Computed values

crystal	space group	method	calculated min. direct gap [eV]	density [g/cc]	signed distance to the hull of all other phases (positive above) [meV atom⁻¹]
Ba3 Cl1 In1 Se4	I4/mcm	DFT-HSE06	3.37	5.18	27